Compound, System, Method, Remark, Energy relative to the bulk rutile (P42/mnm) phase without strain [meV per cation], Energy of the equally strained crystal that it was cut from relative to the bulk rutile (P42/mnm) phase without strain [meV per cation]
unsupported ultrathin film of rutile-phase TiO2 (P42/mnm) consisting of 6 cation planes parallel to (100), "pristine surfaces, ε_biaxial = -2%", one-shot HSE06 on r2SCAN+rVV10 orbitals and geometries, not checked against measurements; these methods wrongly put other TiO2 phases below rutile, 235.6, 22.4